First-principles data

Formula & Space group & Method & Remark & Result \\
\hline
SrBa$_5$O$_6$ & C2/m & G0W0 from r²SCAN & - & theoretical smallest vertical QP gap minus fundamental QP gap (G₀W₀ without e–h interaction) 0.00 eV \\
In$_2$Sr$_2$O$_5$ & Pnma & r2SCAN & - & shear elastic modulus 44 GPa; Young's modulus 117 GPa \\
Ga$_2$MgSiN$_4$ & I$\bar{4}$2m & HSE06 & - & ΔE$_f$ -0.9 eV atom⁻¹ \\
Sr$_2$SiO$_4$ (distrontium silicate) & Pnma & HSE06 & - & theoretical VBM–CBM gap 5.2 eV \\
Ga$_2$Ag$_2$TeS$_3$ & C2 & r2SCAN & - & net magnetization 0.0 μB/atom \\
Mg8Ga15AlSi8As32 & I-4 & r²SCANh & - & net magnetization 0.0 μB/atom \\
(0001) Al$_2$CuY surface & R$\bar{3}$m & r2SCAN & - & ΔE$_{ads}$ of undissociated CH$_4$ at the r²SCAN level -0.31 eV \\
W$_4$Nb & C2/m & RPBE & +0.95 eV and +0.72 eV on other faces & C adsorption energy (RPBE) 0.59 eV \\
Cd3TeO6 & R-3 & HSE06 & - & theoretical VBM–CBM gap 2.5 eV \\
Cs$_2$SnO$_3$ (cesium stannate) & Cmcm & r2SCAN & - & shear elastic modulus 19 GPa; Young's modulus 49 GPa \\
1T-germanium ditelluride & P$\bar{3}$m1 & r²SCAN+rVV10 & - & net magnetization 0.0 μB/atom \\
Ti5CuSn3 & P63/mcm & PBEsol & - & ρ 7.02 g/cm³; E$_{compound}$ − E$_{competing}$ phases -12 meV atom⁻¹; density of states at the Fermi level 0.99 per eV per atom \\